With TASK, we obtain for V_As near the Al2O3/As-terminated GaAs(001) interface (3.6 Å into the GaAs from interface 1, the upper As-terminated (001) face of GaAs against Al2O3, at a site bonded to 4 Ga) (remark: one site in one model; a metastable level in HSE06; the defect moves or rebonds away from this site; not converged with the cell's size; the same calculation in HSE06 missed its lab check) a thermodynamic charge-state transition energy (0/-1) from the valence band top of GaAs of 0.51 eV, a thermodynamic charge-state transition energy (-1/-2) from the valence band top of GaAs of 0.94 eV and a thermodynamic charge-state transition energy (-2/-3) from the valence band top of GaAs of 1.05 eV.